PBE+U gives RuFeO2F2 (space group C2/c) a highest spin magnetic moment among all atomic sites of 4.340 μB.